{"compound": "NaRaBO3", "space_group": "C2/m", "method": "r2SCAN", "per-atom electron population of the occupied B(2p) states": 1.1, "B 2p-band center vs. VBM (occupied states) [eV]": -3.75, "per-atom electron population of the occupied O(2p) states": 5.2, "O 2p-band center vs. VBM (occupied states) [eV]": -2.12}
{"compound": "NbTa2Ti2C5", "space_group": "R3m", "method": "r2SCAN", "per-atom electron population of the occupied Ti(3d) states": 2.7, "barycentre of the filled part of the Ti 3d band referenced to the Fermi energy [eV]": -3.54, "per-atom electron population of the occupied Ta(5d) states": 3.7, "per-atom electron population of the occupied Nb(4d) states": 3.9, "per-atom electron population of the occupied C(2p) states": 3.4, "barycentre of the filled part of the C 2p band referenced to the Fermi energy [eV]": -4.22}
{"compound": "InSnAsSe", "space_group": "P3m1", "method": "r2SCAN+rVV10", "per-atom electron population of the occupied As(4s) states": 1.7, "As 4s-band center vs. VBM (occupied states) [eV]": -10.67, "per-atom electron population of the occupied As(4p) states": 3.5, "As 4p-band center vs. VBM (occupied states) [eV]": -2.91, "per-atom electron population of the occupied Se(4p) states": 4.5, "Se 4p-band center vs. VBM (occupied states) [eV]": -3.59}
{"compound": "BaPd3Ga2", "space_group": "P6/mmm", "method": "r2SCAN", "per-atom electron population of the occupied Ba(5p) states": 5.9, "barycentre of the filled part of the Ba 5p band referenced to the Fermi energy [eV]": -13.87, "per-atom electron population of the occupied Pd(4d) states": 9.4, "barycentre of the filled part of the Pd 4d band referenced to the Fermi energy [eV]": -3.42, "per-atom electron population of the occupied Ga(4s) states": 1.3, "barycentre of the filled part of the Ga 4s band referenced to the Fermi energy [eV]": -6.85}
{"compound": "CdYbNa2Sb2", "space_group": "Pmc21", "method": "r2SCAN+rVV10", "per-atom electron population of the occupied Yb(5d) states": 1.8, "per-atom electron population of the occupied Yb(4f) states": 13.9, "Yb 4f-band center vs. VBM (occupied states) [eV]": -0.18, "per-atom electron population of the occupied Cd(4d) states": 10, "Cd 4d-band center vs. VBM (occupied states) [eV]": -9.81, "per-atom electron population of the occupied Sb(5s) states": 1.6}
{"compound": "IrRuMnTa", "space_group": "F-43m", "method": "r2SCAN", "per-atom electron population of the occupied Ir(5d) states": 8.0, "barycentre of the filled part of the Ir 5d band referenced to the Fermi energy [eV]": -3.79}
{"compound": "ZnBaSbF7", "space_group": "P21/c", "method": "r2SCAN", "per-atom electron population of the occupied Ba(5p) states": 6.0, "Ba 5p-band center vs. VBM (occupied states) [eV]": -10.55, "per-atom electron population of the occupied Zn(3d) states": 10, "Zn 3d-band center vs. VBM (occupied states) [eV]": -4.01, "per-atom electron population of the occupied Sb(5s) states": 1.7, "Sb 5s-band center vs. VBM (occupied states) [eV]": -5.23}
{"compound": "Ru5CoZr2B2", "space_group": "P4/mbm", "method": "r2SCAN", "per-atom electron population of the occupied B(2p) states": 2.5, "barycentre of the filled part of the B 2p band referenced to the Fermi energy [eV]": -4.12}
{"compound": "Nb3KO8", "space_group": "Cmcm", "method": "r2SCAN", "per-atom electron population of the occupied K(3p) states": 6.0, "K 3p-band center vs. VBM (occupied states) [eV]": -10.80, "per-atom electron population of the occupied Nb(4d) states": 2.6, "Nb 4d-band center vs. VBM (occupied states) [eV]": -3.19, "per-atom electron population of the occupied O(2p) states": 4.8, "O 2p-band center vs. VBM (occupied states) [eV]": -1.98}
{"compound": "KNaLaBiO5", "space_group": "P4/nmm", "method": "r2SCAN", "per-atom electron population of the occupied K(3p) states": 6.0, "K 3p-band center vs. VBM (occupied states) [eV]": -12.25, "per-atom electron population of the occupied La(5d) states": 1.1, "La 5d-band center vs. VBM (occupied states) [eV]": -1.90, "per-atom electron population of the occupied La(4f) states": 0.2, "La 4f-band center vs. VBM (occupied states) [eV]": -0.81}
{"compound": "ZnScLa4", "space_group": "P4/mmm", "method": "r2SCAN", "per-atom electron population of the occupied La(5d) states": 2.5, "barycentre of the filled part of the La 5d band referenced to the Fermi energy [eV]": -1.01, "per-atom electron population of the occupied La(4f) states": 0.1, "barycentre of the filled part of the La 4f band referenced to the Fermi energy [eV]": -0.66, "per-atom electron population of the occupied Sc(3d) states": 1.6, "barycentre of the filled part of the Sc 3d band referenced to the Fermi energy [eV]": -0.70}
{"compound": "EuCeO2Br2", "space_group": "P4mm", "method": "r2SCAN+rVV10", "per-atom electron population of the occupied Eu(4f) states": 6.5, "barycentre of the filled part of the Eu 4f band referenced to the Fermi energy [eV]": -0.71, "per-atom electron population of the occupied O(2p) states": 4.7, "barycentre of the filled part of the O 2p band referenced to the Fermi energy [eV]": -3.86, "per-atom electron population of the occupied Br(4p) states": 5.3, "barycentre of the filled part of the Br 4p band referenced to the Fermi energy [eV]": -3.45}